Computed values

Li2Si2O5 in Ccc2 (at 600 K) was studied in r2SCAN, where its median free path ℓ of the phonons that carry heat equals 21 nm, its v_median of heat-carrying phonons equals 4.0 km/s and its κ-weighted median phonon relaxation time equals 4.0 ps.